{"compound": "BaAuAl intermetallic", "space_group": "No. 198", "method": "r²SCAN", "permittivity at 633 nm (ε1)": -1.6, "permittivity at 633 nm (ε2)": 16}
{"compound": "NbMnAu2 intermetallic", "space_group": "No. 123", "method": "r²SCAN", "permittivity at 633 nm (ε1)": -5.7, "permittivity at 633 nm (ε2)": 18}